Simulation summary

crystal	case	method	remark	result
gaseous GeCl2I2	name: dichlorodiiodogermane	binary-encounter-Bethe (BEB) theory on Hartree-Fock orbitals with an ωB97M-V threshold	this method missed its lab check	peak total electron-impact ionization cross section 18.4 Å²
gaseous TeH(tBu)	name: (tert-butyl)hydridotellurium	binary-encounter-Bethe (BEB) theory on Hartree-Fock orbitals with an ωB97M-V threshold	this method missed its lab check	peak total electron-impact ionization cross section 16.2 Å²
gaseous SnH2I	name: dihydridoiodotin	binary-encounter-Bethe (BEB) theory on Hartree-Fock orbitals with an ωB97M-V threshold	this method missed its lab check	peak total electron-impact ionization cross section 10.5 Å²
gaseous Rh(CO)3	name: tricarbonylrhodium	binary-encounter-Bethe (BEB) theory on G0W0 levels//ωB97X-D3(BJ)	not checked against measurements	peak total electron-impact ionization cross section 15.5 Å²; electron energy at the peak of the ionization cross section 86 eV
gaseous SO2	name: sulfur dioxide	binary-encounter-Bethe (BEB) theory on Hartree-Fock orbitals with an ωB97M-V threshold	this method missed its lab check	peak total electron-impact ionization cross section 4.96 Å²
gaseous SiH(NMe2)2	name: bis(dimethylamido)hydridosilicon	binary-encounter-Bethe (BEB) theory on Hartree-Fock orbitals with an ωB97M-V threshold	this method missed its lab check	peak total electron-impact ionization cross section 19.0 Å²
gaseous PCl2Br	name: bromodichlorophosphine	binary-encounter-Bethe (BEB) theory on G0W0 levels//ωB97X-D3(BJ)	this method missed its lab check	peak total electron-impact ionization cross section 14.3 Å²
gaseous ZnCl(NC4H8)	name: chloro(pyrrolidino)zinc	binary-encounter-Bethe (BEB) theory on Hartree-Fock orbitals with an ωB97M-V threshold	this method missed its lab check	peak total electron-impact ionization cross section 17.6 Å²
gaseous Hf(OMe)4(SMe2)	name: (dimethyl sulfide)tetramethoxohafnium	binary-encounter-Bethe (BEB) theory on Hartree-Fock orbitals with an ωB97M-V threshold	not checked against measurements	peak total electron-impact ionization cross section 30.2 Å²; electron energy at the peak of the ionization cross section 81 eV
gaseous Sb(OEt)	name: ethoxoantimony	binary-encounter-Bethe (BEB) theory on Hartree-Fock orbitals with an ωB97M-V threshold	this method missed its lab check	peak total electron-impact ionization cross section 11.3 Å²
gaseous Nb(NtBu)Br3	name: tribromo(tert-butylimido)niobium	binary-encounter-Bethe (BEB) theory on G0W0 levels//ωB97X-D3(BJ)	not checked against measurements	peak total electron-impact ionization cross section 30.8 Å²; electron energy at the peak of the ionization cross section 68 eV
gaseous SiH2(OEt)	name: ethoxodihydridosilicon	binary-encounter-Bethe (BEB) theory on Hartree-Fock orbitals with an ωB97M-V threshold	this method missed its lab check	peak total electron-impact ionization cross section 10.5 Å²
gaseous PO2Br	name: bromodioxophosphorus	binary-encounter-Bethe (BEB) theory on Hartree-Fock orbitals with an ωB97M-V threshold	this method missed its lab check	peak total electron-impact ionization cross section 8.05 Å²
gaseous GeMe3Et	name: ethyltrimethylgermane	binary-encounter-Bethe (BEB) theory on Hartree-Fock orbitals with an ωB97M-V threshold	this method missed its lab check	peak total electron-impact ionization cross section 17.9 Å²
gaseous SnBr2I	name: dibromoiodotin	binary-encounter-Bethe (BEB) theory on Hartree-Fock orbitals with an ωB97M-V threshold	this method missed its lab check	peak total electron-impact ionization cross section 16.5 Å²